DFT results

Hf2TiN2 (#166) (sheared by +2.25% between the [0001] and [1-100] axes) was studied in PET-OMAD-S (machine-learned potential), where its energy relative to the unstrained structure equals 2.496 meV/atom and its τ equals 2.814 GPa.

Experimentally, unstrained SiC (3C, F-43m) has a smallest direct gap of 6.0 eV (298 K). Within HSE, SiC (P42/mnm) (+1.6% biaxial strain in the (001) plane, other dimensions held) is found to have a computed smallest direct gap of 4.092 eV.

Within GW (G₀W₀@r²SCAN), La3Tl3S3TeSe2 (#8) is found to have a computed E_gap of 2.75 eV.

Within r²SCAN, Ba2GeO4 (#139) is found to have a lowest q = 0 optical phonon frequency ν_opt (minus sign if imaginary) of 104.2 cm-1.

ordered InP0.75Sb0.25 (#25) was studied in LDA (remark: doubtful: it includes the strain energy of another functional's geometry), where its ΔE_f equals -0.15 eV per atom.

BaSrCu2S2F2 (#99) (sheared by +3.6% between the [110] and [001] axes) was studied in GGA-PBEsol, where its static dielectric constant ε_0 equals 13.5.

Ge4SnSSe4 (R3m) (+2.25% uniaxial strain along [1-100]) was studied in HSE, where its computed E_gap equals 0.50 eV.

B19 MoRh (Pmma) (+1.2% uniaxial strain along [010]) was studied in r²SCAN, where its electronic DOS in a window of about ±0.2 eV centered on the Fermi energy equals 0.777 states/eV per atom, its Fermi-surface average of v_F equals 5.163 10⁵ m/s, its energy relative to the unstrained structure equals 2.952 meV/atom and its longitudinal stress in uniaxial tension (+) or compression (−) equals 5.319 GPa.

Within PET-MAD-S 1.6 (machine-learned potential), Rb3CdH5 (#140) ((001) plane strained biaxially by +1.6%) is found to have an energy relative to the unstrained structure of 0.849 meV/atom and a mean biaxial stress (tension positive) of 0.400 GPa.

Within GGA-PBEsol, Zn4As2IBr (#82) ((100) plane strained biaxially by -0.8%) (remark: without LO-TO splitting) is found to have a highest Γ-point phonon frequency of 295 cm-1.

Hg2Zn2SSe3 (R3m) was studied in LDA, where its ΔE_f equals -0.44 eV per atom.

Within GFN1-xTB (tight binding), InB4P3As2 (#44) is found to have a lowest q = 0 optical phonon frequency ν_opt (minus sign if imaginary) of -105.3 cm-1.